Simulation summary

crystal & case & theory & remark & ionisation potential averaged over the two faces [eV] & average electron affinity (EA) of the top and bottom surfaces [eV] & calculated electronic band gap (counting any surface states) [eV] \\
\hline
unsupported (-101) nanosheet comprising 10 cationic layers of m-HfO2 (P21/c) & unpassivated & r2SCAN+rVV10 & not checked against measurements; the k-mesh can miss a band edge & 6.89 & 2.38 & 4.51 \\